Q: What does r²SCAN+D3(BJ)+SOC give for tetragonal ZnBeGe₂N₄ (I4̄, #82) (pressure: 3 GPa)?
A: The average volume per atom is 10.0 Å³/atom.

Q: What does PBEsol give for tetragonal Zr₂CP (P4/mmm, #123)?
A: The average volume per atom is 15.5 Å³/atom.

Task: estimate the WC result for Pb2ZnSSe2 (Imm2).
Answer: average volume per atom 24.5 Å³/atom

Task: estimate the PBEsol result for Ag2HgSnS2Se2 (Fmm2) (+1.2% biaxial strain in the (001) plane).
Answer: average volume per atom 25.7 Å³/atom

Task: estimate the r2SCAN result for orthorhombic BeHgMgS₃ (Imm2, #44).
Answer: average volume per atom 20.6 Å³/atom

Q: What does LDA give for half-Heusler IrHfSb?
A: The average volume per atom is 20.0 Å³/atom.

Task: estimate the TM result for orthorhombic Al₂BAs₃ (Imm2, #44) (under biaxial strain of +1% in the (100) plane).
Answer: average volume per atom 19.6 Å³/atom

Q: What does OFR2 give for Sn5C (I-4m2)?
A: The average volume per atom is 27.6 Å³/atom.

Task: estimate the HSE06 result for cubic BiMgAg (F4̄3m, #216) (pressure: 3 GPa).
Answer: average volume per atom 23.7 Å³/atom

Task: estimate the SCAN result for hexagonal LuNaO₂ (P6₃/mmc, #194) (pressure: 6 GPa).
Answer: average volume per atom 12.4 Å³/atom

Q: What does PBEsol give for orthorhombic Zr₃Li (Pmmn, #59)?
A: The average volume per atom is 20.6 Å³/atom.

Q: What does r²SCAN+SOC give for monoclinic Fr₆H₂BrCl₃ (Cm, #8) (under biaxial strain of +3% in the (100) plane)?
A: The average volume per atom is 44.0 Å³/atom.